DFT results

a Re adatom on W(110) (unreacted with the surface) was studied in r2SCAN+rVV10 (remark: this method missed its lab check), where its binding energy against the free atom (positive if bound) equals 6.95 eV.